Calculated properties

Q: What does r2SCAN+rVV10 give for SrPb2I6 [C2/m, monoclinic]?
A: The m*_e (∥ layers) is 0.43 m₀, the m*_DOS (electrons) is 1.3 m₀, the effective density of states in the conduction band at 300 K is 3.9e+19 per cm³, the energy separation to the next conduction band is 0.17 eV, the effective mass of holes is 1.9 m₀ and the hole mass m_h along the layers is 2.1 m₀.

Task: estimate the r2SCAN+rVV10 result for PtInF6 [C2/m, monoclinic].
Answer: m*_e (∥ layers) 2.0 m₀, m*_DOS (electrons) 4.9 m₀, effective density of states in the conduction band at 300 K 2.8e+20 per cm³, spacing of the two lowest conduction bands in the spin channel of the CBM 0.45 eV, energy separation to the opposite-spin conduction band minimum 0.10 eV and effective mass of holes 8.0 m₀

Q: What does r2SCAN+rVV10 give for NaScAt4 [P2/m, monoclinic]?
A: The m*_e (∥ layers) is 0.77 m₀, the m*_DOS (electrons) is 5.1 m₀, the effective density of states in the conduction band at 300 K is 2.9e+20 per cm³, the energy separation to the next conduction band is 0.60 eV, the effective mass of holes is 0.78 m₀ and the hole mass m_h along the layers is 0.59 m₀.

Q: What does r2SCAN+rVV10 give for C14H8Ag2N8 [P-1, triclinic]?
A: The m*_e (∥ layers) is 1.4 m₀, the m*_DOS (electrons) is 1.7 m₀, the effective density of states in the conduction band at 300 K is 5.6e+19 per cm³, the energy separation to the next conduction band is 1.41 eV, the effective mass of holes is 3.3 m₀ and the hole mass m_h along the layers is 8.4 m₀.

Q: What does r2SCAN+rVV10 give for CuPd3O8 [C2/m, monoclinic]?
A: The m*_e (∥ layers) is 3.2 m₀, the m*_DOS (electrons) is 4.6 m₀, the effective density of states in the conduction band at 300 K is 2.5e+20 per cm³, the spacing of the two lowest conduction bands in the spin channel of the CBM is 0.22 eV, the effective mass of holes is 2.1 m₀ and the hole mass m_h along the layers is 1.5 m₀.

Task: estimate the r2SCAN+rVV10 result for ZrSnF6 [P2/c, monoclinic].
Answer: m*_e (∥ layers) 1.0 m₀, m*_DOS (electrons) 2.2 m₀, effective density of states in the conduction band at 300 K 8.2e+19 per cm³, energy separation to the next conduction band 0.19 eV, effective mass of holes 1.6 m₀ and hole mass m_h along the layers 1.4 m₀

Task: estimate the r2SCAN+rVV10 result for MnS6F2 [C2/m].
Answer: m*_e (∥ layers) 1.6 m₀, m*_DOS (electrons) 1.7 m₀, effective density of states in the conduction band at 300 K 5.8e+19 per cm³, spacing of the two lowest conduction bands in the spin channel of the CBM 0.29 eV, effective mass of holes 2.6 m₀ and hole mass m_h along the layers 2.3 m₀

Q: What does r2SCAN+rVV10 give for CeS3 [Cmcm]?
A: The m*_e (∥ layers) is 11 m₀, the m*_DOS (electrons) is 28 m₀, the effective density of states in the conduction band at 300 K is 3.8e+21 per cm³, the energy separation to the next conduction band is 0.00 eV, the effective mass of holes is 2.7 m₀ and the hole mass m_h along the layers is 1.9 m₀.

Q: What does r2SCAN+rVV10 give for NpHBr5 [C2/c]?
A: The m*_e (∥ layers) is 6.5 m₀, the m*_DOS (electrons) is 10 m₀, the effective density of states in the conduction band at 300 K is 8.3e+20 per cm³, the spacing of the two lowest conduction bands in the spin channel of the CBM is 0.00 eV, the energy separation to the opposite-spin conduction band minimum is 0.73 eV and the effective mass of holes is 3.2 m₀.

Task: estimate the r2SCAN+rVV10 result for NpSn2Cl8 [C2/m, monoclinic].
Answer: m*_e (∥ layers) 11 m₀, m*_DOS (electrons) 7.8 m₀, effective density of states in the conduction band at 300 K 5.5e+20 per cm³, spacing of the two lowest conduction bands in the spin channel of the CBM 0.00 eV, energy separation to the opposite-spin conduction band minimum 0.59 eV and effective mass of holes 2.2 m₀

Task: estimate the r2SCAN+rVV10 result for MgCdCl4 [C2/m, monoclinic].
Answer: m*_e (∥ layers) 0.40 m₀, m*_DOS (electrons) 0.45 m₀, effective density of states in the conduction band at 300 K 7.6e+18 per cm³, energy separation to the next conduction band 2.13 eV, effective mass of holes 2.5 m₀ and hole mass m_h along the layers 2.1 m₀

Task: estimate the r2SCAN+U+rVV10 result for Ti2VCl6 [C2/m, monoclinic].
Answer: m*_e (∥ layers) 13 m₀, m*_DOS (electrons) 9.3 m₀, effective density of states in the conduction band at 300 K 7.1e+20 per cm³, spacing of the two lowest conduction bands in the spin channel of the CBM 0.01 eV, effective mass of holes 18 m₀ and hole mass m_h along the layers 13 m₀

Q: What does r2SCAN+rVV10 give for MgPtCl6 [C2/m, monoclinic]?
A: The m*_e (∥ layers) is 1.8 m₀, the m*_DOS (electrons) is 4.1 m₀, the effective density of states in the conduction band at 300 K is 2.1e+20 per cm³, the energy separation to the next conduction band is 0.10 eV, the effective mass of holes is 1.8 m₀ and the hole mass m_h along the layers is 1.2 m₀.

Q: What does r2SCAN+rVV10 give for TlS3Br [P-1, triclinic]?
A: The m*_e (∥ layers) is 2.0 m₀, the m*_DOS (electrons) is 4.9 m₀, the effective density of states in the conduction band at 300 K is 2.7e+20 per cm³, the energy separation to the next conduction band is 0.04 eV, the effective mass of holes is 0.79 m₀ and the hole mass m_h along the layers is 0.53 m₀.

Q: What does r2SCAN+rVV10 give for ZrSe2IBr [P-1, triclinic]?
A: The m*_e (∥ layers) is 3.1 m₀, the m*_DOS (electrons) is 4.7 m₀, the effective density of states in the conduction band at 300 K is 2.6e+20 per cm³, the energy separation to the next conduction band is 0.52 eV, the effective mass of holes is 1.9 m₀ and the hole mass m_h along the layers is 2.3 m₀.

Q: What does r2SCAN+U+rVV10 give for MnSnCl4 [Pmn21, orthorhombic]?
A: The m*_e (∥ layers) is 0.51 m₀, the m*_DOS (electrons) is 0.53 m₀, the effective density of states in the conduction band at 300 K is 9.6e+18 per cm³, the spacing of the two lowest conduction bands in the spin channel of the CBM is 0.53 eV, the effective mass of holes is 2.8 m₀ and the hole mass m_h along the layers is 2.2 m₀.

Q: What does r2SCAN+rVV10 give for AuSbO4 [Cmmm]?
A: The m*_e (∥ layers) is 0.89 m₀, the m*_DOS (electrons) is 3.8 m₀, the effective density of states in the conduction band at 300 K is 1.9e+20 per cm³, the energy separation to the next conduction band is 3.67 eV, the effective mass of holes is 1.6 m₀ and the hole mass m_h along the layers is 1.5 m₀.

Task: estimate the r2SCAN+rVV10 result for CdAlBr4 [P-1, triclinic].
Answer: m*_e (∥ layers) 0.74 m₀, m*_DOS (electrons) 0.65 m₀, effective density of states in the conduction band at 300 K 1.3e+19 per cm³, energy separation to the next conduction band 1.33 eV, effective mass of holes 4.8 m₀ and hole mass m_h along the layers 5.2 m₀

Task: estimate the r2SCAN+rVV10 result for Mn3Sb4(N2H4)2(OH)2S8 [P-1].
Answer: m*_e (∥ layers) 3.5 m₀, m*_DOS (electrons) 2.1 m₀, effective density of states in the conduction band at 300 K 7.8e+19 per cm³, spacing of the two lowest conduction bands in the spin channel of the CBM 0.32 eV, effective mass of holes 41 m₀ and hole mass m_h along the layers 29 m₀

Task: estimate the r2SCAN+rVV10 result for TlCeI4 [C2/m, monoclinic].
Answer: m*_e (∥ layers) 16 m₀, m*_DOS (electrons) 17 m₀, effective density of states in the conduction band at 300 K 1.8e+21 per cm³, spacing of the two lowest conduction bands in the spin channel of the CBM 0.01 eV, energy separation to the opposite-spin conduction band minimum 0.81 eV and effective hole mass for density of states calculations 20 m₀

Task: estimate the r2SCAN+rVV10 result for PtSnO4 [C2/m, monoclinic].
Answer: m*_e (∥ layers) 2.2 m₀, m*_DOS (electrons) 10 m₀, effective density of states in the conduction band at 300 K 8.2e+20 per cm³, energy separation to the next conduction band 0.60 eV, effective mass of holes 3.0 m₀ and hole mass m_h along the layers 3.3 m₀

Q: What does r2SCAN+rVV10 give for HoYNBr3 [C2/m, monoclinic]?
A: The m*_e (∥ layers) is 1.3 m₀, the m*_DOS (electrons) is 1.5 m₀, the effective density of states in the conduction band at 300 K is 4.5e+19 per cm³, the energy separation to the next conduction band is 1.35 eV, the effective mass of holes is 3.1 m₀ and the hole mass m_h along the layers is 2.0 m₀.

Q: What does r2SCAN+rVV10 give for Ca(OH)Cl·4H2O [P-1]?
A: The m*_e (∥ layers) is 0.49 m₀, the m*_DOS (electrons) is 0.51 m₀, the effective density of states in the conduction band at 300 K is 9.1e+18 per cm³, the energy separation to the next conduction band is 2.08 eV, the effective mass of holes is 5.8 m₀ and the hole mass m_h along the layers is 3.9 m₀.

Task: estimate the r2SCAN+rVV10 result for Ho(OH)2Cl [P21/m, monoclinic].
Answer: m*_e (∥ layers) 1.1 m₀, m*_DOS (electrons) 1.0 m₀, effective density of states in the conduction band at 300 K 2.6e+19 per cm³, energy separation to the next conduction band 0.79 eV, effective mass of holes 1.6 m₀ and hole mass m_h along the layers 1.2 m₀

Q: What does r2SCAN+rVV10 give for C13H11CdNO7 [P-1, triclinic]?
A: The m*_e (∥ layers) is 7.2 m₀, the m*_DOS (electrons) is 7.1 m₀, the effective density of states in the conduction band at 300 K is 4.7e+20 per cm³, the energy separation to the next conduction band is 0.13 eV, the effective mass of holes is 12 m₀ and the hole mass m_h along the layers is 9.0 m₀.

Q: What does r2SCAN+rVV10 give for Na2TcI8 [C2/m, monoclinic]?
A: The m*_e (∥ layers) is 11 m₀, the m*_DOS (electrons) is 8.6 m₀, the effective density of states in the conduction band at 300 K is 6.3e+20 per cm³, the spacing of the two lowest conduction bands in the spin channel of the CBM is 0.11 eV, the effective mass of holes is 0.93 m₀ and the hole mass m_h along the layers is 1.4 m₀.

Task: estimate the r2SCAN+rVV10 result for HgCdCl4 [C2/m, monoclinic].
Answer: m*_e (∥ layers) 0.41 m₀, m*_DOS (electrons) 0.43 m₀, effective density of states in the conduction band at 300 K 7.1e+18 per cm³, energy separation to the next conduction band 1.69 eV, effective mass of holes 2.0 m₀ and hole mass m_h along the layers 1.7 m₀

Task: estimate the r2SCAN+rVV10 result for YCuMnTe3 [Cmcm, orthorhombic].
Answer: m*_e (∥ layers) 0.39 m₀, m*_DOS (electrons) 1.3 m₀, effective density of states in the conduction band at 300 K 3.8e+19 per cm³, spacing of the two lowest conduction bands in the spin channel of the CBM 0.29 eV, effective mass of holes 0.54 m₀ and hole mass m_h along the layers 0.36 m₀

Task: estimate the r2SCAN+rVV10 result for C14H12F2MgO6 [P21/c, monoclinic].
Answer: m*_e (∥ layers) 6.7 m₀, m*_DOS (electrons) 7.1 m₀, effective density of states in the conduction band at 300 K 4.7e+20 per cm³, energy separation to the next conduction band 0.00 eV, effective mass of holes 37 m₀ and hole mass m_h along the layers 26 m₀

Q: What does r2SCAN+U+rVV10 give for NiPuBr6 [C2/m, monoclinic]?
A: The m*_e (∥ layers) is 11 m₀, the m*_DOS (electrons) is 14 m₀, the effective density of states in the conduction band at 300 K is 1.4e+21 per cm³, the spacing of the two lowest conduction bands in the spin channel of the CBM is 0.16 eV, the effective mass of holes is 3.2 m₀ and the hole mass m_h along the layers is 2.4 m₀.

Task: estimate the r2SCAN+rVV10 result for C8H24Cl4N2Pb [Cmc21, orthorhombic].
Answer: m*_e (∥ layers) 0.49 m₀, m*_DOS (electrons) 2.8 m₀, effective density of states in the conduction band at 300 K 1.2e+20 per cm³, energy separation to the next conduction band 0.00 eV, effective mass of holes 0.69 m₀ and hole mass m_h along the layers 0.46 m₀

Q: What does r2SCAN+rVV10 give for C12H12ErNaO12 [C2221, orthorhombic]?
A: The m*_e (∥ layers) is 2.4 m₀, the m*_DOS (electrons) is 3.1 m₀, the effective density of states in the conduction band at 300 K is 1.4e+20 per cm³, the energy separation to the next conduction band is 0.51 eV, the effective mass of holes is 3.0 m₀ and the hole mass m_h along the layers is 2.0 m₀.